{"compound": "hydroxylated m-HfO2(001) surface at a bridging OH coverage of 7.6 nm⁻²", "system": "band of the skeletal bend at Hf bonded to six O (mixed with the Mo-O stretch of O bonded to two Hf and Mo; skeletal bend at Mo bonded to Cl and five O; one mode per cell) at the reacting site before the step O-H* + O-MoO2Cl* → (O)2MoO2* + HCl (earlier: MoO2Cl2 binds at O-H and loses Cl as HCl), cell area 1.1 nm²", "method": "rev-vdW-DF2", "remark": "such values missed their lab check in r2SCAN+rVV10; less sure, as it couples to atoms that were held", "harmonic vibrational frequency [cm^-1]": 614}
{"compound": "(101) surface of α-cristobalite SiO2 with 4.9 Q³ silanols/nm²", "system": "band of the O-H stretch of weakly hydrogen-bonded OH bonded to Si (the lower in wavenumber of 2 such; one mode per cell) at the reacting site after the step O-H* + MoCl5 → O-MoCl4* + HCl, cell area 1.6 nm²", "method": "DFT (PBEsol)", "remark": "such values missed their lab check in r2SCAN+rVV10; the product may have lower forms", "harmonic vibrational frequency [cm^-1]": 3480}
{"compound": "clean Mo(110)", "system": "band of the wag of H bonded to Mo and Si (the lower in wavenumber of 2 such; one mode per cell) at the reacting site before the step SiH2Cl* → SiH2* + Cl* (earlier: SiH2Cl2 dissociates at its bond to Cl), cell area 1.1 nm²", "method": "DFT (PBEsol)", "remark": "such values missed their lab check in r2SCAN+rVV10", "harmonic vibrational frequency [cm^-1]": 362}
{"compound": "bare Ir(111)", "system": "band of the Hf-Cl stretch of Cl bonded to Hf (2 modes per cell) at the reacting site after the step HfCl4 → HfCl3* + Cl*, 1.0 nm² cell", "method": "DFT (PBEsol)", "remark": "such values missed their lab check in r2SCAN+rVV10; the product may have lower forms", "intensity-weighted ⟨ν̃_harm⟩ [cm^-1]": 362}
{"compound": "β-Si3N4(0001) with 6.0 NH2/nm² and 6.0 NH/nm²", "system": "band of the Si-N stretch of NH2 bonded to Hf and Si (3 modes per cell) at the reacting site after the step N-H* + HfI4 → N-HfI3* + HI, cell area 1.5 nm²", "method": "DFT (PBEsol)", "remark": "such values missed their lab check in r2SCAN+rVV10; the product may have lower forms", "intensity-weighted ⟨ν̃_harm⟩ [cm^-1]": 799}
{"compound": "hydroxylated MgO(111), with 13.1 bridging OH per nm²", "system": "band of the bend of OH bonded to Hf and three Mg (one mode per cell) at the reacting site after the step O-H* + Hf(NMe2)4 → O-Hf(NMe2)3* + HNMe2, 0.9 nm² cell", "method": "rev-vdW-DF2", "remark": "such values missed their lab check in r2SCAN+rVV10; the product may have lower forms", "harmonic vibrational frequency [cm^-1]": 811}
{"compound": "amorphous InGaZnO4 with 6.9 OH per nm²", "system": "band of the O-H stretch of hydrogen-bonded OH bonded to Ga (one mode per cell) at the reacting site before the step O-HfCl3* + H2O → O-HfCl2(OH)* + HCl (earlier: HfCl4 binds at O-H and loses Cl as HCl), 1.2 nm² cell", "method": "r2SCAN+rVV10", "remark": "such values missed their lab check in r2SCAN+rVV10; one small patch, and a learned potential made the glass; other bonds also changed, which the equation doesn't show", "harmonic vibrational frequency [cm^-1]": 3653, "harmonic freq. (deuterated, H → D) [cm^-1]": 2659}
{"compound": "diamond-cubic Ge", "space_group": "Fd-3m", "system": "S on Ge's site next to interstitial F, at the measured lattice, charge +1, C3v symmetry, local vibrational mode: the only one, mainly a stretch of Ge-F", "method": "RPBE", "remark": "the cell may be too small", "vibrational wavenumber in the harmonic approximation using a cell with 64 sites and a single k point [cm^-1]": 387}
{"compound": "HfZrO4", "space_group": "Pc", "system": "Si on Hf's site, polar orthorhombic phase, Hf and Zr in alternate (001) planes, charge -1, C1 symmetry, local vibrational mode: the only one, mainly a stretch of O-Si", "method": "PBEsol at r2SCAN's lattice", "remark": "its lab check passed, but had no case like this", "harmonic frequency [cm^-1]": 777}
{"compound": "B4 ZnO", "system": "aluminum-tin pair (Al_{Zn}–Sn_{Zn}), charge +1, Cs symmetry, local vibrational mode: the 6th highest of 7, in a phonon gap", "method": "DFT (r2SCAN)", "remark": "its lab check passed, but had no case like this; the structure may be metastable in r2SCAN", "harmonic frequency [cm^-1]": 309}
{"compound": "4H-SiC", "space_group": "P6_3mc", "system": "boron-phosphorus pair (B_{Si}–P_{Si}), 4H polytype, charge 0, Cs symmetry, local vibrational mode: the highest of 3 found about its light atoms, mostly of atoms other than the defect's P and B, in a phonon gap", "method": "DFT (r2SCAN)", "remark": "its lab check passed, but had no case like this; the defect has a further local mode, which wasn't calculated", "harmonic frequency [cm^-1]": 721}
{"compound": "clean Si(001)-2×1", "system": "band of the rock of AsH2 bonded to Si (one mode per cell) at the reacting site after the step AsH3(g) → AsH2* + H* (at the two atoms of one dimer (bare Si and bare C)), 2.4 nm² cell", "method": "r2SCAN+rVV10", "remark": "the product may have lower forms", "harmonic vibrational frequency [cm^-1]": 629}
{"compound": "baddeleyite (ZrO2)", "system": "germanium-silicon pair (Ge_{Zr}–Si_{Zr}), charge +1, C1 symmetry, local vibrational mode: the highest of 3, mainly a stretch of O-Si", "method": "DFT (r2SCAN)", "remark": "its lab check passed, but had no case like this", "harmonic frequency [cm^-1]": 947, "harmonic wavenumber for ²⁸Si → ³⁰Si isotopic substitution at the Si atom of the defect [cm^-1]": 939, "ω_harm (¹⁶O→¹⁸O, one O at 1.64 Å from defect Si) [cm^-1]": 917}
{"compound": "zinc-blende GaAs", "system": "boron-copper pair (B_{Ga}–Cu_{Ga}), charge -1, Cs symmetry, local vibrational mode: the highest of 3", "method": "HSE06 at r2SCAN's lattice", "vibrational wavenumber in the harmonic approximation using a cell with 64 sites and a single k point [cm^-1]": 557}
{"compound": "2H-MoS2", "space_group": "P6_3/mmc", "system": "fluorine-nitrogen pair (F_{S}–N_{S}), 2H polytype, at the measured lattice, charge 0, C3v symmetry, local vibrational mode: the highest of 3", "method": "DFT (PBEsol)", "harmonic frequency [cm^-1]": 606}
{"compound": "α-CaF2", "system": "oxygen-oxygen pair (O_{F}–O_{F}), charge +1, D2h symmetry, local vibrational mode: the 2nd highest of 2", "method": "DFT (r2SCAN)", "remark": "may lie within the host's longitudinal optical band", "harmonic frequency [cm^-1]": 457, "vibrational frequency in the harmonic approximation with both oxygen atoms of the defect as oxygen-18 rather than oxygen-16 [cm^-1]": 445}